PET-MAD-S 1.6 (machine-learned potential) gives a neutral palladium monovacancy in Mg4Pd3 [R-3] (28-atom cell, Mg-rich growth conditions) an E_form of 0.24 eV. r2SCAN+D3(BJ) gives neutral palladium on the magnesium site in Mg2TiPd9 [P4/mmm] (vs. pure elements, 48 atoms/cell) an E_form of 1.70 eV. HSE06 hybrid DFT gives neutral antimony on the indium site (site 4 of 4) in In4Ga3As6Sb [R3m] (vs. pure elements, 42 atoms/cell) (remark: doubtful: it includes the strain energy of another functional's geometry) an E_form of 2.22 eV. DFT (PBEsol) predicts that a neutral Co-on-Ga antisite in V2CoGa [P4/mmm] (32-atom cell, from the pure elements) has an E_form of 0.28 eV. DFT (PBEsol) gives a neutral aluminum monovacancy in Ag6Al [R-3] (28-atom cell, Al-rich growth conditions) an E_form of 1.49 eV. r2SCAN+D3(BJ) gives a neutral tellurium monovacancy (site 1 of 6) in HfZrTiTe6 [P3m1] (vs. pure elements, 36 atoms/cell) an E_form of 3.25 eV. r2SCAN-L predicts that neutral selenium on the tellurium site (site 1 of 3) in Cd3SeTe2 [P2] (vs. pure elements, 24 atoms/cell) (remark: doubtful: it includes the strain energy of another functional's geometry) has an E_form of -0.33 eV. DFT (PBEsol) gives a neutral niobium monovacancy in NbAu2Zn3 [P4/mmm] (vs. pure elements, 24 atoms/cell) an E_form of 1.99 eV. r2SCAN meta-GGA gives a neutral Na-on-K antisite in KNa2PO3S [Cm] (32-atom cell, from the pure elements) an E_form of 0.49 eV. DFT (PBEsol) predicts that a neutral gallium self-interstitial in Pd6Ga8Al [R-3] (vs. pure elements, 30 atoms/cell) (remark: doubtful) has an E_form of 0.88 eV. r2SCAN meta-GGA predicts that neutral tantalum on the aluminum site (site 1 of 2) in Al2TaNbO8 [C2] (vs. pure elements, 24 atoms/cell) (remark: doubtful: the run may have ended in a false, metastable or unconverged electronic or spin state) has an E_form of 2.89 eV. DFT (PBEsol) gives a neutral oxygen monovacancy (3-fold site) in KInW2O8 [P-3m1] (vs. pure elements, 36 atoms/cell) an E_form of 4.38 eV. rSCAN gives a neutral Mo vacancy (next to 3 S and 3 Se) in Mo2SSe2Te [P3m1] (24-atom cell, from the pure elements) (remark: doubtful: it includes the strain energy of another functional's geometry) an E_form of 5.87 eV. DFT (PBEsol) predicts that a neutral potassium monovacancy (4-fold site) in alpha-K3NiO2 (vs. pure elements, 24 atoms/cell) has an E_form of 0.64 eV. PET-OMat-S (machine-learned potential) predicts that a neutral Zr vacancy (14-fold site) in Zr5AgSn3 [P63/mcm] (36-atom cell, from the pure elements) has an E_form of 2.57 eV. MACE-MPA-0 (machine-learned potential) predicts that a neutral Nb vacancy (site 2 of 3) in Hf3Nb3TiC7 [Cm] (42-atom cell, from the pure elements) has an E_form of 5.76 eV.